Compound; System; Theory; Remark; log10 k_fwd (k_fwd in s⁻¹, adsorbed reactant) at 400 °C
hydroxylated monoclinic HfO2(-111), with 2.3 terminal OH and 2.3 bridging OH per nm²; "reaction MoCl5 → MoCl4* + Cl* at a full inhibitor layer of aniline (bound by aniline + OH* → C6H6N* + H2O; 4.6 per nm²), 1.31 nm² cell, gas at 10 Pa"; transition-state theory on optB88-vdW//r2SCAN+rVV10; "not checked against measurements; from a constrained structure, not a true saddle; with estimated vibrations"; -35.1